[r²SCAN] tetragonal lanthanum palladium platinum germanide La₂PdPt₄Ge₃ (space group No. 115): calculated band gap with spin-orbit coupling = 0.00 eV
[r²SCAN] tetragonal Mg-Hf-Zr compound Mg₃HfZr₁₂ (space group No. 123): calculated band gap with spin-orbit coupling = 0.00 eV
[HSE] rhombohedral copper antimony ditelluride (CuSbTe₂) (space group No. 166): calculated band gap with spin-orbit coupling = 0.00 eV
[r²SCAN+rVV10] cubic La-Au-Bi compound LaAu₂Bi (space group No. 225): calculated band gap with spin-orbit coupling = 0.00 eV
[r²SCAN] monoclinic Sr-Au-Ga compound Sr₃Au₂Ga₄ (space group No. 12): calculated band gap with spin-orbit coupling = 0.00 eV
[r²SCAN+rVV10] trigonal As₂Se₆Sn₃ (space group No. 147): calculated band gap with spin-orbit coupling = 0.00 eV
[r²SCAN] monoclinic Ca-Ir-Zn compound Ca₄IrZn (space group No. 15): calculated band gap with spin-orbit coupling = 0.00 eV
[HSE] tetragonal calcium palladium platinum antimonide Ca₂Pd₃PtSb₄ (space group No. 115): calculated band gap with spin-orbit coupling = 0.00 eV